At the DFT (r2SCAN) level, neutral interstitial C in trigonal AgAuPd₂Sn₄ (P3̄m1, trigonal) (32-atom supercell, elemental reference states) (remark: doubtful) shows an energy of formation of 3.8 eV.

According to DFT-PBEsol, a neutral Pd-on-Sb antisite defect (8-fold site) in tetragonal CePdSb₂ (P4/nmm, tetragonal) (32-atom supercell, elemental reference states) has an energy of formation of 0.4 eV.

At the hybrid DFT (HSE06) level, rhombohedral AlAsCdSe (R3m, rhombohedral) shows an average volume per atom of 25 Å3/atom.

According to hybrid DFT (HSE06), the (10-11) surface of RhPt4 (R-3m) (9.5 Å film) has a work function of 5.5 eV.